hydroxylated monoclinic ZrO2(-111) with 4.5 bridging OH nm⁻², 3-hexyne adsorbed, 1.33 nm² supercell, gas pressure 10 Pa by transition-state theory on HSE06-D3(BJ)//r²SCAN+rVV10 (remark: not checked against measurements) → log10 of the equilibrium fractional coverage by the intact molecule at 250 °C, ignoring reactions -4.5